Calculated properties

We ran PBEsol ΔSCF on r2SCAN+rVV10 geometries on a surface Co atom (bonded to 7 Si, and to B of the adsorbate; 0.6 Å below the adsorbate-free surface's top heavy atom) beside intact adsorbed BCl3 on (111)-oriented CoSi$_2$ with a bare surface ending in the atomic planes Si, Co, Si (coverage 0.91 per nm²) (remark: its lab check passed, but had no case like this; its calibration, in a metal, may not carry over; at best metastable, as a reacted form is lower) and found that its E$_B$(Co 2p3/2) (E$_F$ = 0, calibrated to one experimental line) is 778.93 eV.

We ran RPBE//rev-vdW-DF2 on the reaction CH3C(C)CHC(C)CH3* → CH3C(C)CHC(C)CH2* + H* on Ru(0001) precovered with 3.9 O per nm² (1.02 nm² cell) (remark: not checked against measurements) and found that its reaction energy for separately adsorbed reactants and products is 0.77 eV.

We ran ωB97M-V//r2SCAN+rVV10 with a CCSD(T) cluster correction on the etch step (*N)SiF3 + H2O(g) → *NH + SiF3(OH)(g) (H2O breaking the last Si-N back bond; once the site has reacted with 2 HF; the site also has a dative bond) on β-Si$_3$N$_4$(0001) with surface densities of 6.0 NH$_2$/nm² and 6.0 NH/nm² (1.50 nm² cell) (remark: r2SCAN+rVV10 missed its lab check on barriers; the reference surface relaxed to a lower form) and found that its forward activation barrier starting from the adsorbed reactant is 1.25 eV, its relative energy of the transition state, with the separated reactants as zero is 0.74 eV and its reverse activation barrier relative to the adsorbed products is 1.73 eV.

When C on O's site next to Si on Al's site in α-Al2O3 (R-3c) (charge -1, C1 symmetry, local vibrational mode: the 2nd highest of 2) is calculated with r2SCAN meta-GGA, the fraction of the mode's kinetic energy localized on the defect's C atom is 0.75, the fractional contribution to the kinetic energy of the mode from one aluminum atom located 1.86 Å from the defect carbon is 0.06, the fractional contribution to the kinetic energy of the mode from one aluminum atom located 1.92 Å from the defect carbon is 0.03, the fraction of the mode's kinetic energy localized on the defect's Si atom is 0.03 and the inclination to the c axis of the motion of the carbon atom in the defect is 76 degrees.

We ran r2SCAN-D4//ωB97X-D3(BJ) on the vapor-phase oxidative addition (OA) step RhCl(CO) + HCl → RhHCl$_2$(CO) (remark: the same calculation in ωB97M-V missed its lab check on transition metals' reaction enthalpies) and found that its 298 K reaction enthalpy is -129.9 kJ mol⁻¹.

When an O atom (of a hydroxyl; neighbours Zn at 2.00 Å (which has 3 O), Zn at 2.11 Å (4 O), Zn at 2.16 Å (5 O); H at 0.991 Å; 0.99 Å from the defect) at interstitial H (charge -1; as a hydroxyl; nearest metals Zn at 2.3 Å, Zn at 2.6 Å, Zn at 2.6 Å, In at 2.7 Å and Ga at 3.0 Å) in amorphous In-Ga-Zn-O (In:Ga:Zn = 5:1:3) is calculated with HSE06 on r2SCAN geometries (remark: such values missed their lab check; a learned potential made the glass; it may ionize in a larger cell; metals trap two of the electrons, and in HSE06 such forms are almost never as stable as charge +1), the nuclear quadrupole coupling constant C_Q of ¹⁷O is -4.70 MHz and the EFG asymmetry parameter η is 0.29.

When an O atom (bonded to 1 In, 1 Ga and 1 Zn; 3.46 Å from the defect) at an O vacancy holding two H (charge 0; as two H on metals; the missing O was bonded to 1 In, 1 Ga and 1 Zn; nearest metals Ga at 2.2 Å, Zn at 2.2 Å, In at 2.3 Å, Zn at 3.3 Å and Zn at 3.5 Å) in amorphous In-Ga-Zn-O (In:Ga:Zn = 1:3:6) is calculated with r2SCAN meta-GGA (remark: such values missed their lab check; a learned potential made the glass), the nuclear quadrupole coupling constant C_Q of ¹⁷O is 5.35 MHz and the EFG asymmetry parameter η is 0.42.

When the reaction cyclo[C(CH3)N(CH3)SiN(CH3)]* → SiN(C(CH3)(NCH3))(CH3)* on Ir(111) is calculated with rev-vdW-DF2 (remark: this method missed its lab check), the E$_{TS}$ − E$_{IS}$, with the adsorbed reactant as initial state is 0.60 eV.